Computed values

Formula, Space group, Method, Volume per atom [Å³/atom]
K2Li2ZrSe4, No. 12, r2SCAN+D3(BJ)-ATM, 24.0